DFT results

[DFT (r2SCAN)] Hf₂CuNi intermetallic in Amm2, No. 38, lattice parameters set to Hf₂PtNi values: density of states within about 0.2 eV of the Fermi energy = 0.934 states/eV per atom, average electron speed at the Fermi level = 2.433 10⁵ m/s, free-carrier plasma energy averaged over all directions = 3.072 eV, ⟨ρλ⟩ (orientational average) = 14.44 10⁻¹⁶ Ω m²
[hybrid DFT (HSE06)] MgTaPt₂ intermetallic in P4/mmm, No. 123: wavenumber of the lowest-lying optical phonon at the Brillouin zone centre (negative if imaginary) = 89.18 cm⁻¹
[WC] ScZrRuCo in P4mm, -2.4% biaxial strain in the (100) plane: density of states within about 0.2 eV of the Fermi energy = 0.450 states/eV per atom, average electron speed at the Fermi level = 3.486 10⁵ m/s
[DFT (PBEsol)] Pb3SiGe8 in P1: density of states within about 0.4 eV of the Fermi energy = 0.122 states/eV per atom, isotropic shear modulus μ (Hill approximation) = 29.98 GPa, Young's modulus (Voigt–Reuss–Hill average) = 75.71 GPa, maximum zone-centre vibrational frequency of the computational cell = 348.9 cm⁻¹, mixing energy relative to PbGe₂ and SiGe₂ in the Imm2 structure = 18.13 meV per atom, ν_VRH = 0.263
[r2SCAN+D3(BJ)] BiSb₃P₄S₄ in P1, No. 1: theoretical band gap E_g = 1.04 eV
[vdW-DF3-opt1] V₃Pd₂ intermetallic in I4/mmm, No. 139: mean atomic volume = 13.7 Å^3/atom
[DFT (r2SCAN)] ordered ScSe₀.₅S₀.₅ in R3m, No. 160: a = 3.685 Å, length of lattice vector c = 19.40 Å, crystal density = 4.388 g/cm3, average distance from each atom to its closest neighbor = 2.609 Å
[WC] Nb₃Pd intermetallic in Cmmm, No. 65: average electron speed at the Fermi level = 4.486 10⁵ m/s, free-carrier plasma energy averaged over all directions = 5.956 eV, ⟨ρλ⟩ (orientational average) = 7.876 10⁻¹⁶ Ω m²